Computed values

LDA predicts that a neutral gallium-on-sulfur antisite (Ga(S)) in a sheet of ordered GaTe0.5S0.5 (48-atom cell, from the pure elements) (remark: doubtful: it includes the strain energy of another functional's geometry) has a formation energy of 2.46 eV.
HSE06+D3(BJ) gives a nanosheet of CaSb2F12 (C2) (1 layer) an ionization potential of 12.45 eV.
r2SCAN+rVV10 gives silver at the platinum position (Ag(Pt)) (next to 6 Zn) in Zn5Pt5La2 (Pmmm) (1 in 10) a substitution energy of 1.22 eV.
MACE-MPA-0 (machine-learned potential) predicts that Ni5Pd2Co2 (C2/m) has a volume of 12.0 Å³/atom.
HSE06 predicts that a (001) surface slab of Ni2Co (about 12 Å thick ({111} on the underlying cubic axes), with Cu for the outermost Ni) has a magnetic moment of 1.02 μB/atom.
PBEsol predicts that a neutral nitrogen vacancy defect (Vac(N)) in Ti4Si2CN (P-3m1) (32-atom cell) has a density of states within about 0.4 eV of the Fermi level of 0.468 states/eV per atom.
HSE06 predicts that neutral argon in an interstitial position (Ar(i)) in TiCsO6I (P312) (27-atom cell) has a largest shift of a host atom of 0.292 Å.
HSE06 predicts that a (001) film of Fe4Co3 (about 10 Å thick ({100} on the underlying cubic axes), with Mn for the outermost Fe) has a magnetic moment of 2.72 μB/atom.
r2SCAN predicts that copper at the palladium position (Cu(Pd)) in PdRb2Cl4F2 (C2/m) (1 in 4) has a lattice constant a of 11.86 Å, a lattice constant b of 6.691 Å, a lattice constant c of 6.900 Å, a mean distance from the doped site to its 2 nearest neighbours of 1.897 Å and a change in volume per atom of -1.081 %.
rev-vdW-DF2 gives CuAgN2C2O2 (P-1) a median energy of the optical transitions of 4.738 eV.
HSE06 gives Ag2Au6Mn (C2/m) a formation energy of -0.16 eV/atom.
r2SCAN predicts that the (110) surface of Pb4Se3Te (P4/mmm) (9.3 Å film) has an electron affinity of 3.72 eV.